Calculated properties

1. Ba2Ag2Al (No. 71): HSE06 average DOS within approximately ±0.2 eV of the Fermi level 0.615 states/eV per atom, G_VRH 12.37 GPa, E_VRH 31.90 GPa, Voigt-Reuss-Hill Poisson ratio ν_VRH 0.290, longitudinal sound velocity vl (polycrystalline) 2.759 km s⁻¹, shear sound speed (polycrystalline) 1.501 km s⁻¹
2. Cu5Au (No. 12), lattice parameters set to Cu5In values: rev-vdW-DF2 average DOS within approximately ±0.2 eV of the Fermi level 0.299 states/eV per atom
3. HfTiAu2 (No. 99): HSE06 average DOS within approximately ±0.2 eV of the Fermi level 0.405 states/eV per atom, mean Fermi speed 5.511 10⁵ m/s
4. SnGe3C2 (No. 156): r2SCAN+D3(BJ) average DOS within approximately ±0.2 eV of the Fermi level 0.116 states/eV per atom
5. K2Ga2S3Te (No. 156), at a pressure of 1 GPa: rVV10 average DOS within approximately ±0.2 eV of the Fermi level 0.552 states/eV per atom
6. LaAgAs (P-6m2): LDA average DOS within approximately ±0.2 eV of the Fermi level 0.781 states/eV per atom, mean Fermi speed 3.234 10⁵ m/s
7. SrAg4Sb2 (R-3m), +3% uniaxial strain along [11-20], other dimensions held: r2SCAN+SOC average DOS within approximately ±0.2 eV of the Fermi level 0.107 states/eV per atom
8. ZrAuIn (No. 63): rSCAN average DOS within approximately ±0.2 eV of the Fermi level 0.415 states/eV per atom
9. Ti2Ag (I4/mmm), -1.5% uniaxial strain along [001]: AM05 average DOS within approximately ±0.2 eV of the Fermi level 0.685 states/eV per atom, mean Fermi speed 3.307 10⁵ m/s
10. LaYPt2 (No. 38): HSE06 average DOS within approximately ±0.2 eV of the Fermi level 0.556 states/eV per atom, mean Fermi speed 5.448 10⁵ m/s, G_VRH 30.63 GPa, E_VRH 83.01 GPa, Voigt-Reuss-Hill Poisson ratio ν_VRH 0.355, longitudinal sound velocity vl (polycrystalline) 3.549 km s⁻¹
11. Sc2Si3 (Imm2), on the lattice of Y2Si3: optB88-vdW average DOS within approximately ±0.2 eV of the Fermi level 0.445 states/eV per atom
12. Cr2Co (No. 227), biaxial ε∥ = -0.5%, (111) plane: r2SCAN+rVV10 (remark: doubtful: the average over energy may be far from the value at the Fermi level itself, and can even change the other way) average DOS within approximately ±0.2 eV of the Fermi level 0.916 states/eV per atom
13. RbCd5 (P6/mmm): r2SCAN average DOS within approximately ±0.2 eV of the Fermi level 0.406 states/eV per atom, intraband plasma frequency ωp (isotropic average) 5.431 eV, Drude plasma frequency for light polarized in the basal plane 4.148 eV, free-carrier plasma energy in the c direction 7.355 eV, direction-averaged resistivity scaling figure of merit (ρ0λ) 16.09 10⁻¹⁶ Ω m², ρλ perpendicular to the c-axis 24.11 10⁻¹⁶ Ω m²
14. PdGa2 (Fm-3m): r2SCAN+SOC average DOS within approximately ±0.2 eV of the Fermi level 0.350 states/eV per atom, mean Fermi speed 11.58 10⁵ m/s
15. HfPtPdCu (No. 119): LDA (VWN) average DOS within approximately ±0.2 eV of the Fermi level 0.367 states/eV per atom, mean Fermi speed 5.505 10⁵ m/s
16. Zr2TaB6 (No. 191): HSE06 average DOS within approximately ±0.2 eV of the Fermi level 0.169 states/eV per atom